First-principles data

According to rev-vdW-DF2, the reaction HfCp2Cl* → HfCp2* + Cl* on Si-terminated HfSi(210) (axes b < c < a) has a r(Hf···Cl) of the scissile bond in the transition structure of 3.58 angstrom, a magnitude of the imaginary vibrational wavenumber at the saddle point, slab kept rigid of 60 cm⁻¹, a net QTAIM charge on the adsorbate in the transition state of -0.21 e and a ZPE difference between transition state and initial state of 0.02 eV.